Crystal; Symmetry; System; Functional; Remark; ²⁹Si Fermi contact term [MHz]; Anisotropic HF interaction constant b for ²⁹Si (defined by A∥ = a + 2b) [MHz]
4H-SiC; P63mc; Si on C's site, 4H polytype, charge +1, spin 1/2, on the quasi-cubic site of C, about C1 symmetry, nucleus: Si with 4 C at 1.88 to 1.90 Å, 4.78 Å from the atom with the most spin; HSE06; "rough, as it's sensitive to the k-mesh; the isotropic part lacks core polarization"; 10.1; -3.72
Si; -; nearest-neighbor Sn(Si)–Si(i) pair, charge +1, spin 1/2, about Cs symmetry, nucleus: Si with 3 Si at 2.33 to 2.34 Å and 1 Sn at 2.53 Å, 4.7 Å from the atom with the most spin; HSE06; "this charge is never the stable one; the isotropic part lacks core polarization"; -33.1; -1.81
m-HfO2; -; nearest-neighbor N(O)–Si(Hf) pair, charge 0, spin 1/2, on the O site with 4 Hf at a mean 2.20 Å, about C1 symmetry, nucleus: Si with 3 O at 1.65 to 1.71 Å and 1 N at 1.77 Å, part of the defect, 1.77 Å from the atom with the most spin; r2SCAN on HSE06 geometries; "this charge is never the stable one; the isotropic part lacks core polarization"; 40.2; 0.89
beta-Si3N4; P63/m; Ge on Si's site next to interstitial O, charge -1, spin 1/2, about C1 symmetry, nucleus: Si with 4 N at 1.72 to 1.75 Å, 2.98 Å from the atom with the most spin; DD-PBE0 on HSE06 geometries; "this charge is never the stable one; the isotropic part lacks core polarization"; 1.30; -0.59